r2SCAN+rVV10 gives benzene adsorbed on β-Si3N4(0001) with 6.0 NH2 and 6.0 NH per nm² (coverage 0.67 × 10¹⁴ cm⁻², molecular state) a minimum non-bonding separation of adsorbate H from surface N of 2.75 Å.
r2SCAN+rVV10 predicts that dicobalt hexacarbonyl tert-butylacetylene adsorbed on AlN(0001), with NH2 on three in four of the top Al atoms and NH3 on the rest (coverage 1.00 × 10¹⁴ cm⁻², molecular state) (remark: the slab has an unscreened polarization field) has a minimum non-bonding separation of adsorbate H from surface N of 2.06 Å, a largest change in Co-Co bond length on adsorption of 0.016 Å and a largest adsorption-induced change in Co-C bond length of 0.012 Å.